{"compound": "fluorine-terminated alpha-Al2O3(0001) with 15.3 bridging fluorine atoms per square nanometer", "system": "surface Al atom (bonded to 2 F and 3 O, and to N of the adsorbate; 0.8 Å below the adsorbate-free surface's top heavy atom; one of 2 alike) beside reacted NH (turned into FHN (with F from the slab, on Al)), coverage 0.73 per nm²", "method": "PBEsol ΔSCF on r2SCAN+rVV10 geometries", "remark": "its lab check passed, but had no case like this; other products may be lower", "binding energy offset of the aluminum 2p3/2 photoemission peak from the substrate's own peak [eV]": -0.15}